DFT results

- (112̄0) wurtzite CuCl surface, 7.7 Å thick layer: PBE+D3 E_vac − E_CBM 3.7 eV
- (112̄0) rhombohedral BeSnAs₂ surface (R3m, no. 160), 8.0 Å thick layer: DFT (LDA) E_vac − E_CBM 4.8 eV
- (101̄0) trigonal Ga₅AlN₆ surface (P31m, no. 157), 4.8 Å thick layer: DFT (r2SCAN) E_vac − E_CBM 4.1 eV
- monoclinic Sn₂S₃Se (C2/m, no. 12), free-standing 2D crystal, 2L: DFT (LDA) E_vac − E_CBM 5.5 eV
- monoclinic Sn₃PtSe₈ (C2/m, no. 12), free-standing 2D crystal, 1L: DFT (LDA) E_vac − E_CBM 5.2 eV
- In₂SeS, free-standing 2D crystal: DFT (PBEsol) (remark: doubtful) E_vac − E_CBM 4.3 eV
- monoclinic Hf₂ZrS₄Se₂ (C2/m, no. 12), free-standing 2D crystal, 1L: HSE06@PBE E_vac − E_CBM 4.7 eV
- bridgmanite (MgSiO₃) (Pnma, no. 62), (001) slab, 7.1 Å thick layer: HSE06@PBE E_vac − E_CBM 2.7 eV
- trigonal PtS₂ (P3̄m1, no. 164), free-standing 2D crystal, 3L: rVV10 E_vac − E_CBM 5.0 eV
- (112̄0) rhombohedral GaBP₂ surface (R3m, no. 160), 3.5 Å thick layer: DFT (LDA) E_vac − E_CBM 4.4 eV
- clausthalite (PbSe), (001) slab, 15.3 Å thick layer: DFT (PBEsol) E_vac − E_CBM 3.9 eV; vs experiment: PbSe (Fm-3m): electron affinity 4.2 eV
- BaSnS₂, slab model of the (010) surface, around 12 angstroms thick, outermost barium swapped out for lead: DFT (LDA) E_vac − E_CBM 3.5 eV
- (010) monoclinic Ga₄AlAs₅ surface (Cm, no. 8), 4.1 Å thick layer: DFT (PBE) E_vac − E_CBM 3.7 eV
- (010) monoclinic SnGeTe₂ surface (Cm, no. 8), 6.4 Å thick layer: HSE06@PBE E_vac − E_CBM 4.0 eV
- (0001) phenacite-type Ge₃N₄ surface, 7.7 Å thick layer: DFT (r2SCAN) E_vac − E_CBM 5.1 eV
- (0001) rhombohedral SiSn surface (R3̄m, no. 166), 20.6 Å layer with hydrogen surface passivation: revTPSS E_vac − E_CBM 4.0 eV
- (100) monoclinic Sr₂MgB₂O₆ surface (C2/m, no. 12), 4.0 Å thick layer: r²SCAN+rVV10 E_vac − E_CBM 1.2 eV
- MnBi2Te4, sheet: DFT (PBE) E_vac − E_CBM 4.0 eV
- tetragonal SnPb₃O₄ (I4mm, no. 107), free-standing 2D crystal, 2L: DFT (LDA) (remark: doubtful) E_vac − E_CBM 3.5 eV
- GaAl₂As₃, slab model of the (100) surface, ~8 Å slab cut parallel to {110} of the cubic parent structure, with P occupying the outermost As sites: DFT (r2SCAN) E_vac − E_CBM 4.1 eV
- zinc-blende MgSe (F-43m), (110) surface, 12.6 Å film: HSE06@PBE E_vac − E_CBM 3.3 eV
- monoclinic Ga2S3 (Cc), (010) surface, 9.6 Å film: HSE06@PBE E_vac − E_CBM 3.9 eV
- hexagonal In₂SbI (P6₃mc, no. 186), free-standing 2D crystal, 2L: DFT (LDA) (remark: doubtful) E_vac − E_CBM 4.1 eV
- LiPS3 (C2/m), (110) surface, 16.9 Å film: vdW-DF2 E_vac − E_CBM 4.4 eV
- 3R-WS2 (R3m), sheet, 5 layers: optB88-vdW (remark: doubtful) E_vac − E_CBM 4.1 eV
- rhombohedral Sb₂S₃ (R3̄m, no. 166), free-standing 2D crystal, 2L: r²SCAN+D4 E_vac − E_CBM 5.1 eV
- LaAsTe (Pnma), (010) surface, 8.3 Å film: DFT (PBEsol) E_vac − E_CBM 3.5 eV
- (112̄0) rhombohedral Cd₂Zn₃S₄Se surface (R3m, no. 160), 7.9 Å thick layer: DFT (PBEsol) E_vac − E_CBM 4.1 eV
- Sb4S3SeTe2, sheet: DFT (PBE) (remark: doubtful) E_vac − E_CBM 4.5 eV
- NaFeF3 (Cmcm), (110) surface, 12.1 Å film: DFT (PBE) E_vac − E_CBM 3.7 eV
- (010) monoclinic BeCd₄Se₂Te₃ surface (Cm, no. 8), 8.7 Å thick layer: DFT (PBEsol) E_vac − E_CBM 3.9 eV
- RbInBr4 (P21/c), (010) surface, 10.8 Å film: DFT (PBEsol) E_vac − E_CBM 4.5 eV